{"compound": "cubic CuPd7", "space_group": "Fm-3m", "method": "r2SCAN", "remark": "doubtful", "density of states within about 0.4 eV of the Fermi level [states/eV per atom]": 1.334}
{"compound": "C3GaTi4 MAX phase", "system": "Nb-on-Ti substitution (NbTi) (3-fold site), 3.12% Nb substitution", "method": "r2SCAN", "density of states within about 0.4 eV of the Fermi level [states/eV per atom]": 0.248}
{"compound": "FeCo8Ni3", "space_group": "P-31m", "system": "neutral Fe-on-Ni antisite (site 1 of 2), 36-atom cell", "method": "r2SCAN", "density of states within about 0.4 eV of the Fermi level [states/eV per atom]": 0.788, "spin polarisation near the Fermi level [%]": -63.23, "net spin moment of the cell [μB]": 59.18, "largest spin moment on one atom [μB]": 2.962}
{"compound": "triclinic Ga3In3P4Sb2", "space_group": "P1", "system": "neutral Sb interstitial (Sb_{i}), 36-site supercell", "method": "HSE06", "density of states within about 0.4 eV of the Fermi level [states/eV per atom]": 0.084}
{"compound": "triclinic C8NbTa3Ti4", "space_group": "P-1", "method": "HSE06", "density of states within about 0.4 eV of the Fermi level [states/eV per atom]": 0.242}
{"compound": "hexagonal Al2Hf6Pt", "space_group": "P-62m", "system": "Ge-on-Al substitution (GeAl), 1 out of 6", "method": "HSE06", "density of states within about 0.4 eV of the Fermi level [states/eV per atom]": 0.566}
{"compound": "Ti2FeRh2CuAl2", "space_group": "P-4m2", "method": "HSE12s", "density of states within about 0.4 eV of the Fermi level [states/eV per atom]": 0.270}
{"compound": "CaF2-type NiSi2", "system": "Ir-on-Si substitution (IrSi), 1 out of 16", "method": "HSE06", "density of states within about 0.4 eV of the Fermi level [states/eV per atom]": 0.235}
{"compound": "MgNi6Ga8", "space_group": "R-3", "system": "neutral Ni interstitial, 30-atom cell", "method": "LDA", "density of states within about 0.4 eV of the Fermi level [states/eV per atom]": 0.361}
{"compound": "hexagonal InN2Ti4Zn", "space_group": "P-6m2", "method": "LDA", "density of states within about 0.4 eV of the Fermi level [states/eV per atom]": 0.489}
{"compound": "tetragonal Ca5Mg", "space_group": "P4/mmm", "system": "neutral Mg vacancy (VMg), 24-site supercell", "method": "HSE12s", "density of states within about 0.4 eV of the Fermi level [states/eV per atom]": 0.884}
{"compound": "orthorhombic AuC4Nb8Sn3", "space_group": "Imm2", "method": "HSE06", "density of states within about 0.4 eV of the Fermi level [states/eV per atom]": 0.388}
{"compound": "tetragonal CoRhTi4", "space_group": "P4/mmm", "system": "neutral Co-on-Ti antisite defect (CoTi) (next to 4 Co, 1 Rh and 9 Ti), 24-site supercell", "method": "LDA", "density of states within about 0.4 eV of the Fermi level [states/eV per atom]": 1.027, "largest spin moment on one atom [μB]": 0.000}
{"compound": "Nb2Cr3Al", "space_group": "R-3m", "system": "Sn substituting for Al, 1 in 4", "method": "MN15-L", "density of states within about 0.4 eV of the Fermi level [states/eV per atom]": 0.605}
{"compound": "monoclinic Mo8NbW2", "space_group": "C2/m", "system": "neutral W vacancy (VW), 33-site supercell", "method": "HSE06", "density of states within about 0.4 eV of the Fermi level [states/eV per atom]": 0.469}
{"compound": "L12 Rh3Ti", "method": "HSE06", "density of states within about 0.4 eV of the Fermi level [states/eV per atom]": 0.580}
{"compound": "rhombohedral Fe8MgSc3", "space_group": "R3m", "system": "neutral Mg-on-Sc antisite defect (MgSc) (next to 12 Fe, 1 Mg and 3 Sc), 36-site supercell", "method": "r2SCAN", "density of states within about 0.4 eV of the Fermi level [states/eV per atom]": 0.787, "spin polarisation near the Fermi level [%]": -53.10, "net spin moment of the cell [μB]": 48.95, "largest spin moment on one atom [μB]": 2.634}
{"compound": "ScMn2Al5", "space_group": "I4/mmm", "method": "LDA (VWN)", "density of states within about 0.4 eV of the Fermi level [states/eV per atom]": 0.534, "spin polarisation near the Fermi level [%]": -15.84, "largest spin moment on one atom [μB]": 2.321}
{"compound": "trigonal Pt2Se7TeZr2", "space_group": "P3m1", "system": "Sc-on-Zr substitution (ScZr) (site 1 of 2), 1 out of 6", "method": "r2SCAN+D3(BJ)", "density of states within about 0.4 eV of the Fermi level [states/eV per atom]": 0.144}
{"compound": "orthorhombic AuCa2Pt", "space_group": "Amm2", "system": "Zr-on-Ca substitution (ZrCa) (next to 4 Au and 3 Pt), 1 out of 12", "method": "PBEsol", "density of states within about 0.4 eV of the Fermi level [states/eV per atom]": 0.452}
{"compound": "orthorhombic B2PTa5", "space_group": "Fmmm", "system": "neutral Ta vacancy (VTa) (4-fold site), 32-site supercell", "method": "HSE06", "density of states within about 0.4 eV of the Fermi level [states/eV per atom]": 0.249}
{"compound": "trigonal AlMn8Ti3", "space_group": "P3m1", "system": "Zr-on-Ti substitution (ZrTi) (next to 3 Al, 12 Mn and 1 Ti), 1 out of 9", "method": "EV93", "density of states within about 0.4 eV of the Fermi level [states/eV per atom]": 1.139}
{"compound": "rhombohedral O7SeZr5", "space_group": "R3m", "method": "r2SCAN", "density of states within about 0.4 eV of the Fermi level [states/eV per atom]": 0.259, "energy of mixing from Zr5O8 and Zr5Se8 in the R-3m structure [meV/atom]": 68.38}
{"compound": "trigonal NbS3SeSn", "space_group": "P3m1", "system": "As-on-S substitution (AsS) (site 6 of 6), 1 out of 18", "method": "rVV10", "density of states within about 0.4 eV of the Fermi level [states/eV per atom]": 0.380}
{"compound": "tetragonal Au2Nb", "space_group": "I4/mmm", "method": "OFR2", "density of states within about 0.4 eV of the Fermi level [states/eV per atom]": 0.693}
{"compound": "Pt2PdAl", "space_group": "Fmmm", "method": "PBEsol", "density of states within about 0.4 eV of the Fermi level [states/eV per atom]": 0.552}
{"compound": "hexagonal CuMoNi", "space_group": "P-6m2", "method": "r2SCAN-L", "density of states within about 0.4 eV of the Fermi level [states/eV per atom]": 0.485}
{"compound": "tetragonal AlMoV2", "space_group": "P4_2/mmc", "method": "r2SCAN", "density of states within about 0.4 eV of the Fermi level [states/eV per atom]": 1.129}
{"compound": "La6ZrO12", "space_group": "R-3", "system": "neutral La interstitial, 38-atom cell", "method": "SG4", "density of states within about 0.4 eV of the Fermi level [states/eV per atom]": 0.753}
{"compound": "orthorhombic MoSi4TiW2", "space_group": "Pmm2", "method": "vdW-DF-cx", "density of states within about 0.4 eV of the Fermi level [states/eV per atom]": 0.518}
{"compound": "tetragonal CoRh4", "space_group": "I4/m", "method": "HSE12s", "density of states within about 0.4 eV of the Fermi level [states/eV per atom]": 0.694, "spin polarisation near the Fermi level [%]": -17.60, "largest spin moment on one atom [μB]": 2.618}
{"compound": "hexagonal Al3NZr5", "space_group": "P6_3/mcm", "system": "C-on-N substitution (CN), 1 out of 4", "method": "HSE06", "density of states within about 0.4 eV of the Fermi level [states/eV per atom]": 0.512}